Computed values

| formula | symmetry | functional | bulk modulus [GPa] |
|---|---|---|---|
| cubic MgZr3C | Pm-3m | GGA-PBEsol | 127 |
| tetragonal Lu3LiAl2 | P4/mmm | PET-MAD-S 1.6 (machine-learned potential) | 54 |
| monoclinic Mo3SiGe5 | C2 | GGA-PBEsol | 186 |
| orthorhombic TaVSi | Imma | MACE-MPA-0 (machine-learned potential) | 211 |